First-principles data

- TlK2AsBr6 (R3, no. 146): r2SCAN+rVV10 minimum arsenic–bromine bond distance d<sub>min</sub> 2.66 Å, minimum thallium–bromine bond distance d<sub>min</sub> 3.12 Å, minimum potassium–bromine bond distance d<sub>min</sub> 3.25 Å
- USnBr6 (P-1): r2SCAN+rVV10 minimum uranium–bromine bond distance d<sub>min</sub> 2.77 Å, minimum tin–bromine bond distance d<sub>min</sub> 2.92 Å